Calculated properties

According to HSE, Mg4PdBi in C2/c has a DOS near EF (about ±0.4 eV) of 0.289 states/eV per atom.